r2SCAN+rVV10 gives CO2 adsorption on hydroxylated hexagonal La2O3(0001), OH coverage 10.0 nm⁻² (molecularly adsorbed at 0.83 per nm²) (remark: one of several forms of this termination; the surface is metastable, as it has a lower form; a bond of the surface opens) a minimum O-La distance between adsorbate O and surface La of 2.67 angstrom, a minimum C-O distance between adsorbate C and surface O of 1.37 angstrom, a shortest H···O hydrogen-bond distance (surface O-H donor) of 2.19 angstrom and a largest adsorption-induced change in C-O bond length of 0.106 angstrom.